Simulation summary

crystal & case & method & remark & vertical luminescence energy for conduction-band electron capture, initial defect charge 0 [eV] & vertical optical transition energy for electron ionization at q = -1 [eV] \\
\hline
baddeleyite-type HfO2 & complex formed by a carbon-for-oxygen substitution and a silicon-for-hafnium substitution, at the O site with 4 Hf neighbors (average distance 2.20 Å), spin moment 0 μB in the 0 charge state and 1 μB in the -1 charge state & DD-r²SCAN & it has rearranged away from the named sites; one charge is never the lowest (negative U); a lower electronic state was found; such values missed their lab check & 0.09 & 5.02 \\